Formula & Space group & Method & Shear elastic modulus [GPa] & Elastic modulus (E) [GPa] \\
\hline
chalcopyrite MgP₂Sn & - & r2SCAN meta-GGA & 29 & 76 \\
MnSb2O6 & P-31m & r2SCAN+U & 60 & 156 \\
chalcopyrite-type CuN₂P & - & r2SCAN+rVV10 & 108 & 280 \\
ilmenite-type AsLiO₃ & - & r2SCAN+rVV10 & 58 & 148 \\
hR24-WB3 & R-3m & r2SCAN meta-GGA & 254 & 595 \\
Co₂O₇V₂ & P2₁/c, no. 14 & r2SCAN+U & 51 & 132 \\
CdMgSe₄Zn₂ & I4̄2m, no. 121 & r2SCAN meta-GGA & 22 & 58 \\
N₂ScTi₂ & C2/m, no. 12 & r2SCAN meta-GGA & 129 & 315 \\
Co₁₉P₁₂Zr₅ & P6̄2m, no. 189 & r2SCAN meta-GGA & 122 & 309 \\
Be₂GeP₄Si & I4̄, no. 82 & r2SCAN meta-GGA & 73 & 175 \\
BaO₃Pt & P6₃mc, no. 186 & r2SCAN meta-GGA & 28 & 74 \\
F₇Li₄Sc & P1̄, no. 2 & r2SCAN meta-GGA & 19 & 49 \\
BaBrI & Pnma, no. 62 & r2SCAN+rVV10 & 14 & 37 \\
Cd₄S₂SeTe & I4̄2m, no. 121 & r2SCAN+rVV10 & 15 & 40 \\
LaLiNi & Pnma, no. 62 & r2SCAN meta-GGA & 15 & 39 \\
AsHO₃ & P2₁/c, no. 14 & r2SCAN+rVV10 & 21 & 50 \\